| crystal | system | theory | remark | result |
|---|---|---|---|---|
| orthorhombic antipolar polymorph of ZrO$_{2}$ with Pbca symmetry | epitaxially strained to the (011) plane of the polar phase at +1% biaxial strain, in its own lowest-energy orientation | HSE06 on r²SCAN+rVV10 geometries | not checked against measurements | highest filled level relative to the polar Pca21 film's (aligned at the anions) -0.11 eV; lowest empty level relative to the polar Pca21 film's (aligned at the anions) -0.16 eV |
| amorphous phase of In-Ga-Zn-O with 1:2:1 cation stoichiometry | O atom (bonded to 2 Ga and 1 Zn; 3.24 Å from the defect) at interstitial H (charge -1; as H on metal; nearest metals Zn at 1.6 Å, Ga at 1.9 Å, Ga at 3.0 Å, Ga at 3.1 Å and Ga at 3.2 Å) | LAK on r²SCAN geometries | such values missed their lab check; a learned potential made the glass; usually not the lowest form at this charge | quadrupole coupling C_Q of ¹⁷O 4.77 MHz |
| Si(110) surface with each topmost Si atom bonded to one H atom | etch step F2(g) → F (on a further H) + F (on a further Si), with the surface's Si-H parted, which frees HF (the first reaction of F2 near the Si-H end group's bond of (*Si)(*SiH)2SiH), simulation cell of 1.25 nm² | rev-vdW-DF2//r²SCAN+rVV10 | not checked against measurements | reaction energy (from the separated reactants to the product) -6.68 eV |
| zinc-blende gallium phosphide | nearest-neighbor $\mathrm{V_{P}}$–$\mathrm{Te_{P}}$ pair, charge 0, atom: Te with 4 Ga at 2.63 to 2.99 Å, part of the defect | r²SCAN | - | Bader charge of Te (ground state) -0.49 e |
| bare amorphous Al2O3 | etch step CCl4(g) → CCl3 (near the surface, with no covalent bond to it) + Cl (on 1 Al), with the surface's Al-O formed, where the CCl3 is held as a cation (CCl4 breaking its C-Cl bond), 1.11 nm² cell | r²SCAN+rVV10 | not checked against measurements; one patch of a glass that a learned potential made | activation barrier (from the adsorbed state) 0.30 eV; transition-state energy (relative to the separated reactants) -0.38 eV; reverse barrier 0.16 eV; overall barrier (largest rise from any state to a later one) 0.30 eV |
| bare Cu(111) | C atom (in CH3; bonded to 3 H, and to 3 Cu of the surface; one of 2 alike) of the adsorbed product of the step AlMe* → Al* + Me* (earlier: AlMe3 monomer dissociates at its bond to Me, then the fragment gives Me to the face), coverage 1.14 per nm² | PBEsol ΔSCF on r²SCAN+rVV10 geometries | its lab check passed, but had no case like this; the product may have lower forms | core-level C 1s binding energy (from the Fermi level, calibrated to one measured line) 283.77 eV |
| third transition state in the aqueous cleavage of the Si-H bond of SiH(NH2)2-H (a cluster model of hydrogen-rich nitride or polysilazane) by F⁻ | 3 further explicit waters, etchant at 1 mol/L, associative path; at this point: Si-H breaks | B3LYP-D4/C-PCM | - | Si-H distance (bond to the leaving group) 2.282 Å; magnitude of the imaginary frequency 492 cm-1 |
| zircon-type ZrSiO$_{4}$ | nearest-neighbor $\mathrm{V_{O}}$–$\mathrm{F_{O}}$ pair, charge 0, spin 1/2, about Cs symmetry, nucleus: Zr with 7 O at 2.10 to 2.29 Å, 3.01 Å from the atom with the most spin | DD-PBE0 on HSE06 geometries | hardly checked against measurements for such a metal; this charge is never the stable one; the orbital term is left out, and may be large; the isotropic part lacks core polarization | axial ⁹¹Zr hyperfine coupling b (A∥ = a + 2b) -3.63 MHz |